Computed values

| Compound | Case | Method | Remark | Binding energy (positive if bound) relative to interstitial F 5.1 Å into the amorphous InGaZnO4 (Fermi level at the CBM of amorphous InGaZnO4) [eV] |
|---|---|---|---|---|
| oxygen-vacancy–fluorine complex near the interface of an amorphous SiO₂ film on amorphous InGaZnO₄ | 3.1 Å into the amorphous InGaZnO4 from interface 2 | HSE06 | one site in one model; not checked against measurements | 1.86 |